## ordered SrHf$_{0.5}$Zr$_{0.5}$O$_3$ (Fm$\bar{3}$m, no. 225)
DFT (r2SCAN) results
density ρ: 6.385 g/cm3
⟨d$_{NN}$⟩: 2.228 Å
a-axis length: 8.256 Å
mean bond length between the Zr site and its 6 nearest neighbours: 2.075 Å

## ordered Sn$_{1.5}$Ge$_{0.5}$C (P6$_3$mc, no. 186), (11$\bar{2}$0) in-plane biaxial strain of +3%, no out-of-plane cell relaxation
DFT-PBEsol results
remark: doubtful
strain-induced change in total energy: 20.57 meV atom⁻¹

## CdTe (P63mc)
HSE06@PBE results
computed direct gap E$_g$,dir: 1.453 eV
expt.: CdTe (zinc blende, F-43m): band gap 1.5 eV

## SbNbAs2F2 (P-6m2)
PBE+D3(BJ) results
cell volume per atom: 17.6 Å^3/atom